First-principles data

| crystal | symmetry | functional | remark | mixing enthalpy with respect to Imm2 In4GaPAs4 and Imm2 In4GaNAs4 [meV per atom] |
|---|---|---|---|---|
| In8Ga2PNAs8 | C2 | DFT-HSE06 | doubtful: it includes the strain energy of another functional's geometry | -8.985 |